Relaxed structures from a DFT study of a free-standing 1.1 nm thick (001) film of ZrSi2 (Cmcm); 6 atomic layers

They can include metastable forms, forms that only their symmetry keeps from distorting, and reference structures, such as a clean host or a free molecule. Many lattices were held, and may come from another functional.

A film (12 Si and 6 Zr atoms), relaxed in PBEsol:
18
Lattice="3.689 0 0 1.8445 7.4313 0 0 0 24.2" pbc="T T F"
Si 1.844 0.529 7.428
Zr 1.844 5.893 7.626
Si 3.689 3.784 7.667
Zr 3.689 1.511 9.303
Si 1.844 3.709 9.314
Si 3.689 6.631 9.38
Si 1.844 0.785 11.168
Si 3.689 3.71 11.203
Zr 1.844 5.875 11.211
Zr 3.689 1.557 12.989
Si 1.844 3.722 12.997
Si 3.689 6.646 13.032
Si 1.844 0.8 14.82
Si 3.689 3.722 14.886
Zr 1.844 5.921 14.897
Si 1.844 3.647 16.533
Zr 3.689 1.539 16.574
Si 3.689 6.902 16.772

A film (12 Si and 6 Zr atoms), relaxed in r2SCAN:
18
Lattice="3.689 0 0 1.8445 7.4313 0 0 0 24.2" pbc="T T F"
Si 1.844 0.516 7.383
Si 3.689 3.771 7.631
Zr 1.844 5.883 7.582
Zr 3.689 1.516 9.276
Si 1.844 3.713 9.277
Si 3.689 6.661 9.35
Si 1.844 0.763 11.162
Si 3.689 3.707 11.202
Zr 1.844 5.868 11.199
Zr 3.689 1.564 13.001
Si 1.844 3.724 12.998
Si 3.689 6.668 13.038
Si 1.844 0.771 14.85
Si 3.689 3.719 14.923
Zr 1.844 5.915 14.924
Zr 3.689 1.548 16.618
Si 1.844 3.66 16.569
Si 3.689 6.915 16.817
